Simulation summary

FeS2 (I-42d), (103) surface
functional: r2SCAN+rVV10
work function: 5.93 eV

Ru2B3 (10-10) surface (P6_3/mmc)
functional: r2SCAN
work function: 5.02 eV

MnZn2 (100) surface (Fd-3m)
functional: r2SCAN
work function: 4.14 eV

NbSe4 (100) surface (P4/mcc)
functional: r2SCAN
work function: 5.43 eV

Nb6VGe (210) surface (Pm-3)
functional: r2SCAN
work function: 4.25 eV

Na2MgPb (Cmcm), (310) surface
functional: r2SCAN
work function: 3.36 eV

LaCoSi2 (150) surface (Cmcm)
functional: r2SCAN
work function: 3.60 eV

Hf2Ti3C4 (101) surface (C2/m)
functional: r2SCAN
work function: 3.79 eV

Cr3TeSe2 (10-10) surface (P6_3/mmc)
functional: r2SCAN+rVV10
work function: 4.26 eV

WPt3 (I4/mmm), (001) surface
functional: r2SCAN
work function: 4.54 eV

CaHgSn (102) surface (Pnma)
functional: r2SCAN+rVV10
work function: 3.59 eV

TaPtCu (100) surface (Pnma)
functional: r2SCAN
work function: 4.70 eV

CrTh2N4 (103) surface (I4/mmm), no spin
functional: PBEsol
work function: 4.15 eV

MoB (001) surface (I4_1/amd)
functional: r2SCAN
work function: 4.59 eV

B27 TiSi (210) surface
functional: r2SCAN
work function: 4.43 eV

V2P (100) surface (Pnnm)
functional: r2SCAN
work function: 4.61 eV

HfRu3 (211) surface (Pm-3m)
functional: r2SCAN
work function: 4.29 eV

ScNi3B (111) surface (Pm-3m), no spin
functional: r2SCAN
work function: 4.39 eV

Ti2MoFe6 (0001) surface (R-3m)
functional: r2SCAN
work function: 3.40 eV

CrRu4Ga2Al (I4/mmm), (114) surface
functional: r2SCAN
work function: 4.71 eV

NiPd6Sb (P4/nmm), (101) surface
functional: r2SCAN
work function: 4.68 eV

Pt2Al3Si (Pmma), (011) surface
functional: r2SCAN
work function: 4.51 eV

Nb2VMn3 (11-20) surface (R-3m)
functional: r2SCAN
work function: 4.16 eV

Li2VMo3N6 (11-22) surface (P6_3/mcm)
functional: r2SCAN
work function: 4.36 eV